First-principles data

BeBiO3 (space group R3) / DFT (PBEsol) (remark: doubtful) / ε∞ (isotropic average): 7.428 / orientationally averaged refractive index in the long-wavelength limit: 2.725
ordered Si0.125Ge0.875 (space group I-42m) / r2SCAN+SOC / calculated electronic band gap: 0.41 eV
Sr2P2O7 (space group C2/m), +1.12% shear strain between [001] and [010] / DFT (r2SCAN) / static dielectric constant κ: 7.8; vs lab value: unstrained Sr2P2O7 (α, Pnma): static permittivity 7.1 (ceramic, microwave frequency)
SrIrZn2 (space group R3m), biaxially strained by -1.5% in the (0001) plane / DFT (r2SCAN) (remark: without LO-TO splitting) / highest Γ-point phonon frequency: 245 cm^-1